1. La5Pt2Sn (Fmmm): rev-vdW-DF2 N(E) within ~0.4 eV of E_F 1.056 states/eV per atom
2. Y2Ir3Zn (R-3m), neutral iridium on the zinc site (Ir_Zn), 24-atom simulation cell: MGGAC N(E) within ~0.4 eV of E_F 0.628 states/eV per atom
3. AgCu9 (Cmmm), neutral Ag vacancy, 50-atom cell: GGA-PBEsol N(E) within ~0.4 eV of E_F 0.291 states/eV per atom
4. Sc2IrInO8 (Cmmm), neutral O vacancy (next to 1 Ir), 24-atom cell: r²SCAN N(E) within ~0.4 eV of E_F 0.456 states/eV per atom
5. Ba3CaRh2O9 (P-3m1), aluminum on the rhodium site (Al_Rh), on 1 of 4 sublattice sites: GGA-PBEsol (remark: doubtful) N(E) within ~0.4 eV of E_F 0.508 states/eV per atom, net spin magnetization integrated over the cell 7.823 μB, maximum spin magnetic moment on a single atom 1.130 μB
6. Ti5Al11 (P4mm), neutral Ti vacancy (site 4 of 5), 32-atom cell: optB88-vdW N(E) within ~0.4 eV of E_F 0.458 states/eV per atom
7. La3Y2Sn3 (P63/mcm), cadmium on the tin site (Cd_Sn), on 1 of 12 sublattice sites: r²SCAN N(E) within ~0.4 eV of E_F 0.917 states/eV per atom
8. Co2ZrSi2 (I4/mmm), indium on the cobalt site (In_Co), x_In = 10%: r²SCAN N(E) within ~0.4 eV of E_F 0.553 states/eV per atom
9. NbVMn2 (P4/mmm), magnesium on the manganese site (Mg_Mn), x_Mg = 6.25%: v2-sregTM N(E) within ~0.4 eV of E_F 0.505 states/eV per atom
10. HfTi5Nb2N8 (I4/mmm), molybdenum on the titanium site (Mo_Ti) (site 1 of 2), on 1 of 10 sublattice sites: r²SCAN N(E) within ~0.4 eV of E_F 0.423 states/eV per atom
11. Pd3In (Pm-3m), germanium on the indium site (Ge_In), on 1 of 8 sublattice sites: HSE12 N(E) within ~0.4 eV of E_F 0.419 states/eV per atom
12. Sc2InSe (R-3m), Ge substituting for In, 1 in 7: GGA-PBEsol N(E) within ~0.4 eV of E_F 0.468 states/eV per atom